- Ru$_{2}$NbAl [Fm-3m, No. 225]: PBEsol, quasi-harmonic to first order average linear thermal expansion coefficient from 300 to 1000 K calculated with PBEsol 6.6 ppm/K, direction-averaged linear CTE at 300 K from PBEsol 6.2 ppm/K, thermodynamic Gruneisen parameter γ$_{th}$ from PBEsol at T = 300 K 1.75
- Mg(BF$_{4}$)F [C2/c, No. 15]: r2SCAN+rVV10 net magnetic moment μ 0.00 μ_B/atom
- Sc$_{2}$WC$_{2}$N [P6$_{3}$/mmc, No. 194]: r²SCAN ΔH$_{f}$ -1.02 eV per atom
- Ti$_{6}$CO$_{2}$ [P-31m, No. 162]: r²SCAN ΔH$_{f}$ -1.54 eV per atom